HSE06-D3(BJ)//r²SCAN+rVV10 predicts that the etch step SF6(g) → 2 F (each on 1 Si) + SF4 (on 1 Ge), where the SF4 is held only through its F, with no bond from its S to the surface (SF6 breaking its S-F bond) on bare Si0.5Ge0.5(100), with buckled dimers (p(2×2)) (1.22 nm² cell) (remark: not checked against measurements; one random arrangement of the alloy) has an activation barrier (from the adsorbed state) of 0.74 eV, a transition-state energy (relative to the separated reactants) of 0.46 eV, a reverse barrier of 5.01 eV and an overall barrier (largest rise from any state to a later one) of 0.74 eV.
RPBE//r²SCAN+rVV10 gives the etch step *Al + *OH + HF(g) + H2O(g) → *Al-F + H2O(g) + H2O(g) (HF turning OH into H2O, with H2O as the proton's relay) on hydroxylated α-Al2O3(0001), with 15.3 bridging OH per nm² (1.37 nm² cell) (remark: not checked against measurements; a lower path may exist; a surface atom is also pulled from its site) an activation barrier (from the adsorbed state) of 1.86 eV, a transition-state energy (relative to the separated reactants) of 1.14 eV and a reverse barrier (from the adsorbed products) of 0.71 eV.
PBE0-D3(BJ) on r²SCAN+rVV10 geometries predicts that the reaction Ga-O + NH3 → Ga-NH2 + H-O of one molecule with one Ga-O bond in Ga$_2$O$_3$ (amorphous) (at one 1.84 Å bond picked as typical, with the attacked Ga bonded to 4 O, and the leaving O to 3 Ga at angles of 114° and 114° to the bond) (remark: barely checked against measurements; a learned potential made the glass; other bonds change too; probably about 0.2 eV too low, to judge by coupled cluster on molecules; the search is unsure in glasses with a metal; includes the molecule's move from another atom, where it may react more easily; the attacked bond doesn't fully break) has an activation barrier (from the molecule's lowest state beside the bond) of 2.07 eV.
rev-vdW-DF2//r²SCAN+rVV10 predicts that the reaction O-H* + O-Pd(hfac)* → (O)2Pd* + Hhfac (later ligand exchange; following O-H* + Pd(hfac)2 → O-Pd(hfac)* + Hhfac; the grafted Pd is bonded to one O and one OH of the surface) on amorphous SiO$_2$ with a surface OH density of 4.1 nm⁻² (1.45 nm² cell) (remark: r2SCAN+rVV10 missed its lab check on barriers; may be largely strain; one patch of a glass that a learned potential made) has an activation barrier (from the start of the path) of 1.34 eV and a reverse barrier (from the adsorbed products) of 0.07 eV.
rev-vdW-DF2 on r²SCAN+rVV10 geometries predicts that the reaction Si-Si + CH3OH → Si-OCH3 + H-Si of one molecule with one Si-Si bond in a-Si:H with C_H = 10 at.% (simulation cell: H$_{12}$Si$_{108}$) (mean over 3 typical bonds) (remark: barely checked against measurements; a learned potential made the glass; probably about 0.2 eV too low, to judge by coupled cluster on molecules; many such bonds gave no path; at some sites the attacked bond doesn't fully break; at some sites a higher saddle may lie on the way) has an activation barrier (from the molecule's lowest state beside the bond) of 2.35 eV.
rev-vdW-DF2//r²SCAN+rVV10 predicts that the reaction GaCH3(g) + H* → GaH(CH3)* (insertion in a surface bond) at a surface N atom on H-terminated InN(000$\bar{1}$) (H on three top atoms in four, 1.30 nm² cell) (remark: not checked against measurements) has an activation barrier (from the adsorbed state) of 1.24 eV, a transition-state energy (relative to the separated reactants) of -0.16 eV and a reverse barrier of 0.93 eV.
RPBE//r²SCAN+rVV10 gives the reaction AsH3(g) + Cl* → AsH2* + HCl(g) (exchange with a surface group; the two bonds swap partners) at a surface Ge atom on Cl-terminated Ge(110) (1.36 nm² cell) (remark: not checked against measurements; includes the strain of a crowded layer) an activation barrier (from the adsorbed state) of 2.78 eV, a transition-state energy (relative to the separated reactants) of 2.84 eV, a reverse barrier (from the adsorbed products) of 2.83 eV and an overall barrier (largest rise from any state to a later one, desorption included) of 2.84 eV.
rev-vdW-DF2//r²SCAN+rVV10 predicts that the etch step (*N)2(*NH)SiF + FNO(g) → (*N)2SiF2 + *NH(NO) (FNO breaking the Si-N back bond (to *NH)) on β-Si$_3$N$_4$(0001) with a mixed termination of 6.0 NH and 6.0 F per nm² (1.50 nm² cell) (remark: r2SCAN+rVV10 missed its lab check on barriers; a lower path may exist) has an activation barrier (from the adsorbed state) of 1.26 eV, a transition-state energy (relative to the separated reactants) of 0.96 eV, a reverse barrier (from an intermediate) of 0.19 eV and an overall barrier (largest rise from any state to a later one) of 1.26 eV.
r²SCAN+rVV10 gives the reaction S-H* + ZnEt2 → S-ZnEt* + C2H6 (first ligand exchange) on zinc-blende ZnS(110) with 1 ML H$_2$S relative to surface Zn, 1/3 ML of it dissociated into SH and H (1.22 nm² cell) (remark: this method missed its lab check on barriers; the reference surface relaxed to a lower form) an activation barrier (from the adsorbed state) of 0.26 eV, a transition-state energy (relative to the separated reactants) of -0.47 eV, a reverse barrier (from the adsorbed products) of 2.00 eV and an overall barrier (largest rise from any state to a later one, desorption included) of 0.26 eV.
rev-vdW-DF2//r²SCAN+rVV10 gives the ligand transfer F* + SOCl2 → Cl* + SOFCl, which hands Cl to a top Li atom (originally bonded to 5 F) on (100) LiF (1.18 nm² cell) (remark: r2SCAN+rVV10 missed its lab check on barriers; a lower path may exist) an activation barrier (from the adsorbed state) of 1.13 eV, a transition-state energy (relative to the separated reactants) of 0.81 eV, a reverse barrier (from the adsorbed products) of 0.77 eV and an overall barrier (largest rise from any state to a later one, desorption included) of 1.13 eV.
RPBE//r²SCAN+rVV10 predicts that the etch step HCl(g) → Cl (on 1 Hf) + H (on 1 O), with the surface's Hf-F and Hf-F formed, and O-Hf and Hf-F parted (HCl splitting its H-Cl bond, starting over Hf and O) on fluorinated m-HfO$_2$($\bar{1}$11) with 18.3 F/nm² (1.31 nm² cell) (remark: not checked against measurements; a higher saddle may lie on the way; the saddle covers only a later part of the step; the surface is metastable, as it has a lower form) has an activation barrier (from the adsorbed state) of 1.17 eV, a transition-state energy (relative to the separated reactants) of 1.42 eV and an overall barrier (largest rise from any state to a later one) of 1.49 eV.
RPBE//r²SCAN+rVV10 predicts that the etch step NF3(g) → F (on 1 Ni) + NF2 (on 1 Ni) (NF3 breaking its N-F bond) on bare NiO(100) (1.38 nm² cell) (remark: not checked against measurements; a spin crossing wasn't calculated; no Hubbard U) has an activation barrier (from the adsorbed state) of 0.22 eV, a transition-state energy (relative to the separated reactants) of 0.43 eV, a reverse barrier of 1.39 eV and an overall barrier (largest rise from any state to a later one) of 0.43 eV.
r²SCAN+rVV10 predicts that the reaction Si-O + NH3 → Si-NH2 + H-O of one molecule with one Si-O bond in La$_2$Si$_2$O$_7$ (amorphous) (at one 1.62 Å bond picked for a low transition state, with the attacked Si bonded to 4 O, and the leaving O to 1 Si and 2 La at angles of 85° and 125° to the bond) (remark: barely checked against measurements; a learned potential made the glass; other bonds change too; probably about 0.2 eV too low, to judge by coupled cluster on molecules; the search is unsure in glasses with a metal; the highest of 3 saddles; includes the molecule's move from another atom, where it may react more easily; a higher saddle may lie on the way) has an activation barrier (from the molecule's lowest state beside the bond) of 1.54 eV.
ωB97M-V//r²SCAN+rVV10 predicts that the reaction PH2C(CH3)3(g) → PHC(CH3)3* + H* (dissociative adsorption; PHC(CH3)3 goes to the Al atom and H to the Sb atom) at two bonded surface atoms (bare Al and bare Sb) on clean AlSb(110) (1.61 nm² cell) (remark: r2SCAN+rVV10 missed its lab check on barriers) has an activation barrier (from the adsorbed state) of 1.80 eV, a transition-state energy (relative to the separated reactants) of 0.42 eV and a reverse barrier of 0.88 eV.
RPBE//r²SCAN+rVV10 predicts that the reaction H2 → H* + H* (dissociative adsorption) on clean rutile TiO$_2$(110) (1.15 nm² cell) (remark: r2SCAN+rVV10 missed its lab check on barriers; sensitive to the slab's thickness) has an activation barrier (from the adsorbed state) of 1.00 eV, a transition-state energy (relative to the separated reactants) of 1.07 eV and an overall barrier (largest rise from any state to a later one) of 1.07 eV.
HSE06-D3(BJ)//r²SCAN+rVV10 with a ωB97M-V cluster correction predicts that the reaction Si3H8(g) → Si2H5* + SiH3* (dissociative adsorption; Si2H5 goes to the Ge atom and SiH3 to the Sn atom) at neighbouring atoms of two dimers in one row (bare Ge and bare Sn) on otherwise H-covered Ge(001)-2×1 (2.56 nm² cell) (remark: r2SCAN+rVV10 missed its lab check on barriers; a lower path may exist) has an activation barrier (from the adsorbed state) of 0.81 eV, a transition-state energy (relative to the separated reactants) of 0.04 eV, a reverse barrier of 2.30 eV and an overall barrier (largest rise from any state to a later one) of 0.81 eV.
rev-vdW-DF2//r²SCAN+rVV10 gives the reaction Hf(NMe2)4 → Hf(NMe2)3* + NMe2* (dissociative adsorption) on bare Ta(110) facet (1.23 nm² cell) (remark: r2SCAN+rVV10 missed its lab check on barriers) an activation barrier (from the adsorbed state) of 0.53 eV, a transition-state energy (relative to the separated reactants) of -2.33 eV and a reverse barrier of 0.04 eV.
ωB97M-V//r²SCAN+rVV10 predicts that the ligand transfer Cl* + HCOOH → HCOO* + HCl, which hands HCOO to a top La atom (originally bonded to 8 Cl) on (10$\bar{1}$0) LaCl$_3$ (1.96 nm² cell) (remark: r2SCAN+rVV10 missed its lab check on barriers) has an activation barrier (from an intermediate) of 1.49 eV, a transition-state energy (relative to the separated reactants) of 0.35 eV and a reverse barrier (from the adsorbed products) of 0.88 eV.
rev-vdW-DF2//r²SCAN+rVV10 predicts that the reaction SiCl4 → SiCl3* + Cl* (dissociative adsorption) on bare Pt(111) (1.07 nm² cell) (remark: r2SCAN+rVV10 missed its lab check on barriers; its electronic state is in doubt) has an activation barrier (from the adsorbed state) of 0.02 eV, a transition-state energy (relative to the separated reactants) of -0.39 eV, a reverse barrier of 0.87 eV and an overall barrier (largest rise from any state to a later one) of 0.02 eV.
RPBE//r²SCAN+rVV10 gives the reaction NH3(g) + C2H5* → NH2* + C2H6(g) (exchange with a surface group; the molecule's H atom bonds to the surface group's C atom, and the rest of the molecule stays on the surface) at a surface Al atom on H-terminated AlN(0001) apart from the reaction site (H on three top atoms in four, a neighbouring Al bears H, 1.00 nm² cell) (remark: not checked against measurements; a higher saddle may lie on the way; the barrier may be largely the molecule's release from another site) an activation barrier (from the adsorbed state) of 1.21 eV, a transition-state energy (relative to the separated reactants) of -0.58 eV and a reverse barrier (from the adsorbed products) of 1.02 eV.
r²SCAN+rVV10 gives the reaction Zn(CH3)2(g) → ZnCH3* + CH3* (dissociative adsorption; ZnCH3 goes to the As atom and CH3 to the In atom) at two bonded surface atoms (bare In and bare As) on clean InAs(110) (1.57 nm² cell) (remark: this method missed its lab check on barriers) an activation barrier (from the adsorbed state) of 0.43 eV, a transition-state energy (relative to the separated reactants) of -0.41 eV, a reverse barrier of 0.70 eV and an overall barrier (largest rise from any state to a later one) of 0.43 eV.
rev-vdW-DF2 on r²SCAN+rVV10 geometries gives the reaction As-Se + H2 → As-H + H-Se of one molecule with one As-Se bond in As$_2$Se$_3$ (amorphous) (at the bond with the lowest transition state found) (remark: barely checked against measurements; a learned potential made the glass; probably about 0.2 eV too low, to judge by coupled cluster on molecules) an activation barrier (from the molecule's lowest state beside the bond) of 0.76 eV.
r²SCAN+rVV10 gives the etch step Br2(g) → Br (on 1 Ge) + Br (on 1 O) (Br2 breaking its Br-Br bond) on pristine rutile GeO$_2$(110) (1.07 nm² cell) (remark: not checked against measurements; may be too low, as electrons may enter the slab's coarsely sampled conduction band; sensitive to the slab's thickness) an activation barrier (from the adsorbed state) of 1.14 eV, a transition-state energy (relative to the separated reactants) of 0.39 eV, a reverse barrier of 0.88 eV and an overall barrier (largest rise from any state to a later one) of 1.14 eV.
RPBE//r²SCAN+rVV10 predicts that the etch step PF3(g) → F (on 1 In) + PF2 (on 1 P) (PF3 breaking its P-F bond) on clean (110) surface of InP (1.47 nm² cell) (remark: not checked against measurements; the saddle may be that of another motion) has an activation barrier (from the adsorbed state) of 0.57 eV, a transition-state energy (relative to the separated reactants) of 0.68 eV, a reverse barrier of 0.28 eV and an overall barrier (largest rise from any state to a later one) of 0.68 eV.